compound & symmetry & method & result \\
\hline
Au2CuSn & Fm-3m, cubic & DFT-r2SCAN & density 13.46 g/cm³; mean distance to the nearest neighbour 2.847 Å; lattice constant a 6.575 Å; mean distance from the Au site to its 8 nearest neighbours 2.847 Å \\
ZrPtSnSe6 & P3m1, trigonal & rev-vdW-DF2 & density 6.750 g/cm³; mean distance to the nearest neighbour 2.657 Å; lattice constant a 3.795 Å; lattice constant c 17.33 Å; mean distance from the Pt site to its 6 nearest neighbours 2.539 Å \\